According to optB86b-vdW, the (111) surface of L12 ZrPt3 (Pm-3m) (9.2 Å film) (remark: doubtful: it includes the strain energy of another functional's geometry) has an E_surf of 2.10 J m⁻². According to r²SCAN+SOC, a neutral zirconium monovacancy (site 2 of 5) in Hf1 N7 Nb1 Zr5 (R3m, No. 160) (supercell size: 42 atoms, reference: pure elements) (remark: doubtful: it includes the strain energy of another functional's geometry) has an energy of formation of 2.42 eV.